Simulation summary

Crystal	Symmetry	Theory	Computed band gap [eV]
ScAuS2	R-3m	r²SCAN+SOC	1.1